Simulation summary

MnFeGaGe$_{2}$ (space group No. 156) / r2SCAN meta-GGA / largest atomic moment 3.01 μB / magnetisation 0.00 T / size of the spin polarisation at Fermi level 0.0 % / lead of parallel spins over the best other order -65 meV per magnetic atom
V2Se (space group P4/nmm) / r2SCAN meta-GGA (remark: the magnetic order is undecided) / largest atomic moment 0.86 μB / magnetisation 0.00 T / size of the spin polarisation at Fermi level 0.0 %
FeOs2O6 (space group C2) / r2SCAN+U / largest atomic moment 3.62 μB / magnetisation 0.50 T / size of the spin polarisation at Fermi level 14 % / lead of parallel spins over the best other order 27.6 meV per magnetic atom
Mo3S4 (space group P63/m) / r2SCAN meta-GGA / largest atomic moment 0.31 μB / magnetisation 0.10 T / size of the spin polarisation at Fermi level 48 % / lead of parallel spins over the best other order 8 meV per magnetic atom
VMn$_{2}$Rh (space group No. 225) / DFT (PBE) / largest atomic moment 2.88 μB / magnetisation 0.91 T / size of the spin polarisation at Fermi level 43 %
CoVO4 (space group C2) / r2SCAN+U / largest atomic moment 2.84 μB / magnetisation 0.00 T / lead of parallel spins over the best other order -11 meV per magnetic atom
Sc$_{2}$TiFeRh$_{4}$B$_{2}$ (space group No. 127) / r2SCAN meta-GGA (remark: the magnetic order is undecided) / largest atomic moment 0.62 μB / magnetisation 0.03 T / size of the spin polarisation at Fermi level 0.0 % / lead of parallel spins over the best other order 2 meV per magnetic atom
K$_{4}$MnAsCl$_{3}$ (space group No. 129) / DFT (PBE) / largest atomic moment 2.19 μB / magnetisation 0.09 T
zirconium dichloride (ZrCl$_{2}$) (space group No. 12) / r2SCAN+D4 / largest atomic moment 0.36 μB / magnetisation 0.00 T / size of the spin polarisation at Fermi level 0.0 % / lead of parallel spins over the best other order -20 meV per magnetic atom
Eu$_{3}$Br$_{5}$Cl (space group No. 44) / r2SCAN+rVV10 / largest atomic moment 6.92 μB / magnetisation 0.86 T / lead of parallel spins over the best other order 2 meV per magnetic atom
delafossite silver chromite (space group No. 166) / r2SCAN+U / largest atomic moment 2.47 μB / magnetisation 0.00 T / lead of parallel spins over the best other order -4 meV per magnetic atom
MnCrB$_{2}$O$_{5}$ (space group No. 2) / r2SCAN+U+rVV10 / largest atomic moment 4.13 μB / magnetisation 0.00 T / lead of parallel spins over the best other order -24 meV per magnetic atom